Computed values

Crystal  Case  Method  Quadrupole coupling constant C_Q(²⁷Al) [MHz]  EFG asymmetry parameter η  Local spin population from Voronoi analysis [electrons]  l = 0 projected spin population in the atom's PAW sphere [electrons]  PAW-sphere p spin population of the atom [electrons]
corundum (aluminium oxide)  (V_{Al} + Cl_{O}) complex, charge -1, spin 1/2, about C1 symmetry, nucleus: Al with 6 O at 1.82 to 2.00 Å, 1.88 Å from the atom with the most spin  hybrid DFT (HSE06)  -2.55  0.84  -0.004  -0.002  -0.004